According to DFT-PBEsol, Pb$_2$SnMgSe$_4$ [Pm] (remark: doubtful) has an average high-frequency dielectric constant of 10.31 and a n$_∞$ (orientational average) of 3.211.